Within hybrid DFT (HSE06), an O vacancy with added H near the interface of SiO2 on Si(001) (model 2) (0.8 Å on the silicon side of interface no. 1) (remark: one site in one model; the passivant doesn't stay bonded at the defect; includes a wider rearrangement of the stack; not checked against measurements) is found to have a passivation reaction energy (negative if exothermic) exchanging atoms with H2 molecules (Fermi level at mid-gap of Si) of 0.55 eV.
Within hybrid DFT (HSE06), an N dangling bond (backed by two Ga and one Al) with added H near the interface of Al2O3 on Al0.25Ga0.75N(0001) (1.3 Å into the Al0.25Ga0.75N from interface 2, the N face, (000-1), of Al0.25Ga0.75N against Al2O3) (remark: one site in one model; a lower structure may be missing; not checked against measurements) is found to have a passivation reaction energy (negative if exothermic) exchanging atoms with H2 molecules (Fermi level at mid-gap of Al0.25Ga0.75N) of -2.25 eV.
Within DFT (r2SCAN), a Ga dangling bond (backed by two As and one O) with added H near the interface of Al2O3 on cation-terminated In0.5Ga0.5As(001) (0.3 Å into In0.5Ga0.5As from its cation-terminated (001) underside, which forms interface 2 with Al2O3) (remark: one site in one model; a lower structure may be missing; not checked against measurements) is found to have a passivation reaction energy (negative if exothermic) exchanging atoms with H2 molecules (Fermi level at mid-gap of In0.5Ga0.5As) of 0.08 eV.
a near-interface Si2O≡Si• center with added H in Al2O3/Si(001) (0.6 Å inside the Si from interface 2, where its bottom (001) surface meets Al2O3) was studied in hybrid DFT (HSE06) (remark: one site in one model; a lower structure may be missing; this method missed its lab check), where its passivation reaction energy (negative if exothermic) exchanging atoms with H2 molecules (Fermi level at mid-gap of Si) equals -1.17 eV.
Sn on In's site with added H near the interface of amorphous Al2O3 on bixbyite In2O3(001) (3.7 Å into the bixbyite In2O3 from interface 1) was studied in HISS (remark: one site in one model; not checked against measurements), where its passivation reaction energy (negative if exothermic) exchanging atoms with H2 molecules (Fermi level at mid-gap of bixbyite In2O3) equals -1.08 eV.
Within DFT (r2SCAN), a Si dangling bond (backed by three Si, a centre of the Pb family) with added H near the interface of Si2N2O layer on Si(001) (0.9 Å on the silicon side of interface no. 1) (remark: one site in one model; a lower structure may be missing; the same calculation in HSE06 missed its lab check) is found to have a passivation reaction energy (negative if exothermic) exchanging atoms with H2 molecules (Fermi level at mid-gap of Si) of -0.91 eV.
V_O + 2 H near the a-Al2O3/a-In3GaZn2O8 interface (a-Al2O3 side of interface 2, d = 0.4 Å) was studied in HISS (remark: one site in one model; a nearby site is lower; a lower state of another sort isn't counted; includes a wider rearrangement of the stack; a lower structure may be missing; the passivant doesn't stay bonded at the defect; the defect moves or rebonds away from this site; its depth differs with its charge; not checked against measurements), where its passivation reaction energy (negative if exothermic) exchanging atoms with H2 molecules (Fermi level at mid-gap of amorphous In3GaZn2O8) equals -2.18 eV.
Within hybrid DFT (HSE06), a Si dangling bond (backed by two O and one Si) with added H near the interface of SiO2 on Si0.75Ge0.25(110) strained to Si (1.4 Å into the amorphous SiO2 from interface 1) (remark: one site in one model; a lower structure may be missing; this method missed its lab check) is found to have a passivation reaction energy (negative if exothermic) exchanging atoms with H2 molecules (Fermi level at mid-gap of Si0.75Ge0.25) of -1.53 eV.
a Ga dangling bond (backed by two As and one O) with added H near the interface of Al2O3 on Ga-terminated GaAs(001) (0.5 Å into the GaAs from interface 2, the lower cation-terminated (001) face of GaAs against Al2O3) was studied in DFT (r2SCAN) (remark: one site in one model; a lower structure may be missing; not checked against measurements), where its passivation reaction energy (negative if exothermic) exchanging atoms with H2 molecules (Fermi level at mid-gap of GaAs) equals -0.82 eV.
Within hybrid DFT (HSE06), V_O + H near the interface of a-Al2O3 on a-InGaZnO4 (a-InGaZnO4 side of interface 2, d = 1.6 Å) (remark: one site in one model; includes a wider rearrangement of the stack; a lower structure may be missing; the passivant doesn't stay bonded at the defect; an unsure charge correction; its depth differs with its charge; not checked against measurements) is found to have a passivation reaction energy (negative if exothermic) exchanging atoms with H2 molecules (Fermi level at mid-gap of amorphous InGaZnO4) of -1.76 eV.
Sn_Ga accompanied by added H near the interface of an a-SiO2 layer on a-InGaZnO4 (model #2) (a-InGaZnO4 side of interface 1, d = 6.3 Å) was studied in HISS (remark: one site in one model; not checked against measurements), where its passivation reaction energy (negative if exothermic) exchanging atoms with H2 molecules (Fermi level at mid-gap of amorphous InGaZnO4) equals -2.34 eV.
a Si vacancy with added 4 H near the interface of nitrided SiO2 on 4H-SiC(11-20) (2.2 Å into the 4H-SiC from interface 1) was studied in HISS (remark: one site in one model; the defect moves or rebonds away from this site; includes a wider rearrangement of the stack; not checked against measurements), where its passivation reaction energy (negative if exothermic) exchanging atoms with H2 molecules (Fermi level at mid-gap of 4H-SiC) equals -7.23 eV.
an O vacancy with added H near the interface of orthorhombic Hf0.5Zr0.5O2(100) on amorphous SiO2 (orthorhombic Hf0.5Zr0.5O2 side, distance to interface 1 = 0.3 Å) was studied in hybrid DFT (HSE06) (remark: one site in one model; the passivant doesn't stay bonded at the defect; includes a wider rearrangement of the stack; its depth differs with its charge; not checked against measurements), where its passivation reaction energy (negative if exothermic) exchanging atoms with H2 molecules (Fermi level at mid-gap of orthorhombic Hf0.5Zr0.5O2) equals -0.96 eV.
Within hybrid DFT (HSE06), a Ge dangling bond (backed by two O and one Ge) with added H near the interface of GeO2 on Ge(001) (model 2) (a-GeO2 side of interface 1, d = 1.2 Å) (remark: one site in one model; a lower structure may be missing; not checked against measurements) is found to have a passivation reaction energy (negative if exothermic) exchanging atoms with H2 molecules (Fermi level at mid-gap of Ge) of -0.68 eV.
V_O + H near the interface of a-HfO2 on a-SiO2 (a-HfO2 side of interface 1, d = 0.3 Å) was studied in HISS (remark: one site in one model; a lower structure may be missing; not checked against measurements), where its passivation reaction energy (negative if exothermic) exchanging atoms with H2 molecules (Fermi level at mid-gap of amorphous HfO2) equals -0.52 eV.
W_In with added H near the a-HfO2/a-In3GaZn2O8 interface (a-In3GaZn2O8 side of interface 1, d = 6.6 Å) was studied in DFT (r2SCAN) (remark: one site in one model; not checked against measurements), where its passivation reaction energy (negative if exothermic) exchanging atoms with H2 molecules (Fermi level at mid-gap of amorphous In3GaZn2O8) equals -1.12 eV.
a Ga dangling bond (backed by three N) with added H near the interface of SiO2 on the polar faces of GaN (at a depth of 0.7 Å in GaN, measured from interface 1 between its Ga face (0001) and SiO2) was studied in HISS (remark: one site in one model; a lower structure may be missing; not checked against measurements), where its passivation reaction energy (negative if exothermic) exchanging atoms with H2 molecules (Fermi level at mid-gap of GaN) equals 0.25 eV.
an N dangling bond (backed by two Si) with added H near the interface of SiO2 on Si3N4 (a-Si3N4 side of interface 2, d = 3.7 Å) was studied in hybrid DFT (HSE06) (remark: one site in one model; a lower structure may be missing; not checked against measurements), where its passivation reaction energy (negative if exothermic) exchanging atoms with H2 molecules (Fermi level at mid-gap of amorphous Si3N4) equals -1.69 eV.
Within DFT (r2SCAN), an N dangling bond (backed by two Ga and one Al) with added H near the interface of SiO2 on the polar faces of Al0.25Ga0.75N (at a depth of 1.1 Å in Al0.25Ga0.75N, measured from interface 2 between its N face (000-1) and SiO2) (remark: one site in one model; a lower structure may be missing; not checked against measurements) is found to have a passivation reaction energy (negative if exothermic) exchanging atoms with H2 molecules (Fermi level at mid-gap of Al0.25Ga0.75N) of -2.36 eV.
Within HISS, V_O + 2 H near the a-HfO2/a-InGaZnO4 interface (a-HfO2 side of interface 1, d = 5.7 Å) (remark: one site in one model; a lower structure may be missing; the passivant doesn't stay bonded at the defect; includes a wider rearrangement of the stack; not checked against measurements) is found to have a passivation reaction energy (negative if exothermic) exchanging atoms with H2 molecules (Fermi level at mid-gap of amorphous InGaZnO4) of -4.56 eV.
A Si dangling bond (backed by three Si, a centre of the Pb family) with added H near the interface of Si4O5N2 layer on Si(001) (0.9 Å on the silicon side of interface no. 1) was studied in hybrid DFT (HSE06) (remark: one site in one model; a lower structure may be missing; this method missed its lab check), where its passivation reaction energy (negative if exothermic) exchanging atoms with H2 molecules (Fermi level at mid-gap of Si) equals -0.93 eV.
V_O + H near the interface of a-HfO2 on a-InGa3Zn2O8 (a-HfO2 side of interface 1, d = 0.2 Å) was studied in DFT (r2SCAN) (remark: one site in one model; includes a wider rearrangement of the stack; a lower structure may be missing; the passivant doesn't stay bonded at the defect; its depth differs with its charge; not checked against measurements), where its passivation reaction energy (negative if exothermic) exchanging atoms with H2 molecules (Fermi level at mid-gap of amorphous InGa3Zn2O8) equals -1.82 eV.
an O vacancy with added H near the interface of amorphous Al2O3 on amorphous InGa3Zn2O8 (5.2 Å into the amorphous Al2O3 from interface 1) was studied in HISS (remark: one site in one model; a lower structure may be missing; the passivant doesn't stay bonded at the defect; not checked against measurements), where its passivation reaction energy (negative if exothermic) exchanging atoms with H2 molecules (Fermi level at mid-gap of amorphous InGa3Zn2O8) equals -1.77 eV.
an O vacancy with added H near the interface of HfO2/SiO2 on Si0.75Ge0.25(001) strained to Si (on the amorphous SiO2 side, 0.1 Å from interface 1 between SiO2 and the top (001) face of Si0.75Ge0.25) was studied in HISS (remark: one site in one model; not checked against measurements), where its passivation reaction energy (negative if exothermic) exchanging atoms with H2 molecules (Fermi level at mid-gap of Si0.75Ge0.25) equals 0.70 eV.
an In vacancy with added H near the interface of amorphous HfO2 on amorphous In2O3 (3.0 Å into the amorphous In2O3 from interface 1) was studied in DFT (r2SCAN) (remark: one site in one model; includes a wider rearrangement of the stack; not checked against measurements), where its passivation reaction energy (negative if exothermic) exchanging atoms with H2 molecules (Fermi level at mid-gap of amorphous In2O3) equals -3.22 eV.
Within hybrid DFT (HSE06), an N dangling bond (backed by three Ga) with added H near the interface of Al2O3 on GaN(0001) (at a depth of 1.3 Å in GaN, measured from interface 2 between its N face (000-1) and Al2O3) (remark: one site in one model; a lower structure may be missing; not checked against measurements) is found to have a passivation reaction energy (negative if exothermic) exchanging atoms with H2 molecules (Fermi level at mid-gap of GaN) of -2.46 eV.
Within HISS, an O vacancy with added 2 H near the interface of amorphous HfO2 on amorphous InGaZn4O7 (0.9 Å into the amorphous InGaZn4O7 from interface 2) (remark: one site in one model; a nearby site is lower; a lower state of another sort isn't counted; a lower structure may be missing; the passivant doesn't stay bonded at the defect; not checked against measurements) is found to have a passivation reaction energy (negative if exothermic) exchanging atoms with H2 molecules (Fermi level at mid-gap of amorphous InGaZn4O7) of -3.65 eV.
Within hybrid DFT (HSE06), an N dangling bond (backed by three Ga) with added H near the interface of Al2SiO5 on GaN(0001) (1.2 Å into the GaN from interface 2, the N face, (000-1), of GaN against Al2SiO5) (remark: one site in one model; a lower structure may be missing; not checked against measurements) is found to have a passivation reaction energy (negative if exothermic) exchanging atoms with H2 molecules (Fermi level at mid-gap of GaN) of -2.59 eV.
a near-interface N dangling-bond defect (N bonded to two Si) with additional H in Si3N4/Si(001) (a-Si3N4 side of interface 2, d = 4.2 Å) was studied in hybrid DFT (HSE06) (remark: one site in one model; a lower structure may be missing; not checked against measurements), where its passivation reaction energy (negative if exothermic) exchanging atoms with H2 molecules (Fermi level at mid-gap of Si) equals -1.65 eV.